First-principles data

We ran PBEsol on AgInSn (P2/m) (remark: without LO-TO splitting) and found that its top optical phonon is 141 cm-1.